First-principles data

## amorphous In-Ga-Zn oxide (In:Ga:Zn = 2:2:1), O atom (bonded to 1 In, 1 Ga and 1 Zn at 1.85 to 2.08 Å), defect-free, quenched sample 4
LAK on r2SCAN geometries results
remark: such values missed their lab check; a learned potential made the glass
C_Q(¹⁷O): 4.56 MHz

## amorphous InGaZnO4 of low density (4.75 g/cm³), O atom (bonded to 1 In, 1 Ga and 1 Zn at 1.81 to 2.09 Å), defect-free, quenched sample 6
LAK on r2SCAN geometries results
remark: such values missed their lab check; a learned potential made the glass
C_Q(¹⁷O): 4.17 MHz